Simulation summary

Calculations on a neutral Zr vacancy (site 2 of 2) in ordered Zr<sub>0.8</sub>Ti<sub>0.2</sub>In in P4/mmm, #123 (40-atom cell, from the pure elements) with r2SCAN yield a formation enthalpy of 1.4 eV.
With r2SCAN+SOC, we obtain for a neutral Ge vacancy (3-fold site) in GeSe in Cm, #8 (30-atom cell, Ge-rich) (remark: doubtful: it includes the strain energy of another functional's geometry) a formation enthalpy of 0.6 eV.
Calculations on neutral antisite Ge on the Pd sublattice in IrPdGe<sub>2</sub> in Pmn2<sub>1</sub>, #31 (32-atom cell, from the pure elements) with r2SCAN yield a formation enthalpy of 2.7 eV.
With r2SCAN, we obtain for a neutral Mo-on-Ta antisite in Ta2Mo3 in I4/mmm (25-atom cell, Mo-rich) a formation enthalpy of -0.2 eV.
With r2SCAN+D3(BJ)-ATM, we obtain for a neutral O vacancy (next to 2 Ga) in Ba2GaNbO6 in P4/mmm (30-atom cell, from the pure elements) (remark: doubtful: it includes the strain energy of another functional's geometry) a formation enthalpy of 4.8 eV.
With HSE06, we obtain for neutral Ne at an interstitial site in BaOsTeO<sub>6</sub> in P312, #149 (27-atom cell, from the pure elements) (remark: doubtful: it includes the strain energy of another functional's geometry) a formation enthalpy of 1.0 eV.
With LDA, we obtain for neutral antisite Ga on the Bi sublattice in Ga<sub>2</sub>BiSbO<sub>8</sub> in Cmmm, #65 (48-atom cell, from the pure elements) (remark: doubtful: it includes the strain energy of another functional's geometry) a formation enthalpy of 0.7 eV.
Calculations on neutral C at an interstitial site in TiNb<sub>2</sub>Ru<sub>4</sub>Al in R-3m, #166 (32-atom cell, from the pure elements) with optB88-vdW (remark: doubtful: it includes the strain energy of another functional's geometry) yield a formation enthalpy of 0.9 eV.
Calculations on a neutral Fe vacancy in Ta4FeZn in P4/mcc (24-atom cell, from the pure elements) with HSE06 (remark: doubtful: it includes the strain energy of another functional's geometry) yield a formation enthalpy of 1.3 eV.
Calculations on a neutral S interstitial in BaMgSiS<sub>4</sub> in P2<sub>1</sub>/m, #11 (28-atom cell, from the pure elements) with rVV10 (remark: doubtful: it includes the strain energy of another functional's geometry) yield a formation enthalpy of 0.3 eV.
Calculations on a neutral Pt vacancy in PtSTe in P2<sub>1</sub>/m, #11 (24-atom cell, from the pure elements) with WC yield a formation enthalpy of 2.0 eV.
Calculations on a neutral H interstitial in Ir4Ga3Al in P4/mmm (32-atom cell, from the pure elements) with HSE06 (remark: doubtful: it includes the strain energy of another functional's geometry) yield a formation enthalpy of 1.1 eV.
With mBEEF, we obtain for neutral N at an interstitial site in Ti<sub>4</sub>C<sub>3</sub>O in R-3m, #166 (32-atom cell, from the pure elements) (remark: doubtful: it includes the strain energy of another functional's geometry) a formation enthalpy of 1.6 eV.
With LDA, we obtain for neutral antisite Nb on the Al sublattice (next to 8 Al and 4 Mo) in TiNbMo<sub>2</sub>Al<sub>12</sub> in I4/mmm, #139 (32-atom cell, from the pure elements) (remark: doubtful: it includes the strain energy of another functional's geometry) a formation enthalpy of 0.5 eV.
With PBEsol, we obtain for a neutral Al vacancy (next to 9 Al and 2 Ru) in RuRhAl12 in Amm2 (28-atom cell, from the pure elements) a formation enthalpy of 1.0 eV.
Calculations on neutral antisite Co on the Ga sublattice in Sc<sub>4</sub>Co<sub>3</sub>Ga in P4/mmm, #123 (32-atom cell, from the pure elements) with r2SCAN (remark: doubtful) yield a formation enthalpy of 1.0 eV.